{"formula": "reactant complex (RC) for MoO2Br2 + SiF(OSiH3)3 → MoO2BrF + SiBr(OSiH3)3 in the gas phase", "case": "singlet; second reactant: a molecular model of a fluoride; surface modeled: silica", "xc": "PW6B95-D3(BJ)//ωB97X-D3(BJ)", "remark": "not checked against measurements", "ΔH(298 K) relative to separated reactants [kJ/mol]": -39.6}